Computed values

According to r²SCAN with HSE06 band edges, GaN(10-10) with a MoNi$_3$ overlayer (remark: this method failed its lab check) has an electron barrier of 0.84 eV and a hole barrier of 2.31 eV.
At the r²SCAN with HSE06 band edges level, Ge(100) with a Hf$_3$Rh$_5$ overlayer (remark: this method failed its lab check) shows an electron barrier of 0.64 eV and a hole barrier of 0.01 eV.
According to r²SCAN+rVV10 with HSE06 band edges, Al(001)/Si$_2$N$_2$O(110) has an electron barrier of 4.02 eV.
At the r²SCAN with HSE06 band edges level, ZnTe(001) with an YGa overlayer (remark: this method failed its lab check) shows an electron barrier of 1.12 eV and a hole barrier of 0.84 eV.
According to r²SCAN+rVV10 with HSE06 band edges, Cu$_3$Al(001) on an AgBr(100) substrate (remark: this method failed a lab check: a barrier's change between two metals on one substrate) has an electron barrier of 1.19 eV and a hole barrier of 0.76 eV.
At the r²SCAN with hybrid band edges level, the a-P$_{0.7}$Lu$_{0.3}$O$_{2.2}$/GaN interface (remark: a learned potential made the glass; this method failed a lab check: barrier for electrons) shows an electron barrier of 4.217 eV.
According to r²SCAN with HSE06 band edges, SiGe(100) with a PdSb$_2$ overlayer (remark: this method failed its lab check) has an electron barrier of 0.79 eV and a hole barrier of 0.24 eV.
At the r²SCAN+rVV10 with HSE06 band edges level, Fddd TiSi2(001) on Pnma Sb2Se3(100) (remark: this method failed a lab check: a barrier's change between two metals on one substrate) shows an electron barrier of 0.59 eV and a hole barrier of 0.75 eV.
At the r²SCAN with HSE06 band edges level, WSi2 on Si(111), with segregated Zn (remark: this method failed its lab check) shows an electron barrier of 0.82 eV and a hole barrier of 0.30 eV.
According to r²SCAN with HSE06 band edges, 4H-SiC(0001) with a TiAl$_2$ overlayer (remark: this method failed its lab check) has an electron barrier of 0.88 eV and a hole barrier of 2.25 eV.
According to r²SCAN with HSE06 band edges, ScPt3 on AlN(0001) (remark: this method failed its lab check) has an electron barrier of 3.06 eV and a hole barrier of 2.55 eV.
At the r²SCAN with HSE06 band edges level, AlGaN$_2$(10-10) with a BeCu overlayer (remark: this method failed its lab check) shows an electron barrier of 1.89 eV and a hole barrier of 2.29 eV.
At the r²SCAN with HSE06 band edges level, GaN(10-10) with a La overlayer (remark: this method failed its lab check) shows an electron barrier of 0.68 eV and a hole barrier of 2.47 eV.
At the r²SCAN+rVV10 with HSE06 band edges level, NiSi$_2$(110) on a hexagonal MoTe$_2$(0001) substrate (remark: this method failed a lab check: a barrier's change between two metals on one substrate) shows an electron barrier of 0.56 eV and a hole barrier of 0.65 eV.
At the r²SCAN with HSE06 band edges level, Ga$_2$AsSb(110) with an YIr overlayer (remark: this method failed its lab check) shows an electron barrier of 0.14 eV and a hole barrier of 0.27 eV.
According to r²SCAN+rVV10 with HSE06 band edges, P63/mmc La(0001) on F-43m BAs(110) (remark: this method failed a lab check: a barrier's change between two metals on one substrate) has an electron barrier of 1.38 eV and a hole barrier of 0.37 eV.
According to r²SCAN with HSE06 band edges, InGaAs$_2$(001) with a WB$_2$ overlayer (remark: this method failed its lab check) has an electron barrier of -0.31 eV and a hole barrier of 0.83 eV.
At the r²SCAN+rVV10 with HSE06 band edges level, Pnma TiSi(001) on P42/mnm MgF2(110) (remark: this method failed a lab check: a barrier's change between two metals on one substrate) shows an electron barrier of 2.39 eV and a hole barrier of 7.24 eV.
According to r²SCAN with HSE06 band edges, GaN(000-1) with an YSe overlayer (remark: this method failed its lab check) has an electron barrier of 0.13 eV and a hole barrier of 3.02 eV.
According to r²SCAN with HSE06 band edges, Si(100) with a Zr$_5$Si$_3$ overlayer, with interfacial S (remark: this method failed its lab check) has an electron barrier of 0.30 eV and a hole barrier of 0.82 eV.
At the r²SCAN with hybrid band edges level, the a-Ga$_{0.6}$La$_{0.4}$O$_{1.5}$/GaN interface (remark: a learned potential made the glass; this method failed a lab check: barrier for electrons) shows an electron barrier of 1.182 eV.
According to r²SCAN with HSE06 band edges, AlN(0001) with a Ta$_2$Co overlayer (remark: this method failed its lab check) has an electron barrier of 2.71 eV and a hole barrier of 2.90 eV.
At the r²SCAN with HSE06 band edges level, AlGaN$_2$(0001) with an Ag$_3$Sb overlayer (remark: this method failed its lab check) shows an electron barrier of 1.35 eV and a hole barrier of 2.84 eV.
According to r²SCAN with HSE06 band edges, GaAs(100) with a RuGa overlayer (remark: this method failed its lab check) has an electron barrier of 0.74 eV and a hole barrier of 0.48 eV.